Simulation summary

We ran DD-PBE0 on HSE06 geometries on Li on Zn's site next to N on O's site in InGaZnO4 [P2/m] (Ga and Zn ordered in rows, charge +1, spin 1/2, on the O site with 2 Ga and 2 Zn at a mean 2.03 Å, about C1 symmetry, nucleus: In with 6 O at 2.09 to 2.28 Å, 3.02 Å from the atom with the most spin) (remark: this charge is never the stable one; the isotropic part lacks core polarization) and found that its isotropic ¹¹⁵In hyperfine coupling a is -32.2 MHz and its axial ¹¹⁵In hyperfine coupling b (A∥ = a + 2b) is 0.84 MHz.
When a substitutional chromium impurity at the indium site (CrIn) in bixbyite In$_2$O$_3$ [Ia$\bar{3}$] (charge +1, spin 1, on the In site with 6 O at a mean 2.19 Å, about C2 symmetry, nucleus: In with 6 O at 2.16 to 2.30 Å, 3.79 Å from the atom with the most spin, mean of 2 alike) is calculated with PBEsol on HSE06 geometries (remark: the isotropic part lacks core polarization), the isotropic ¹¹⁵In hyperfine coupling a is 19.3 MHz and the axial ¹¹⁵In hyperfine coupling b (A∥ = a + 2b) is 0.55 MHz.
When a phosphorus interstitial ($\mathrm{P_{i}}$) in cubic InP [F$\bar{4}$3m] (charge 0, spin 1/2, about Cs symmetry, nucleus: In with 5 P at 2.53 to 2.93 Å, 2.93 Å from the atom with the most spin, mean of 2 alike) is calculated with DD-PBE0 on HSE06 geometries (remark: the isotropic part lacks core polarization), the isotropic ¹¹⁵In hyperfine coupling a is -15.7 MHz and the axial ¹¹⁵In hyperfine coupling b (A∥ = a + 2b) is -4.92 MHz.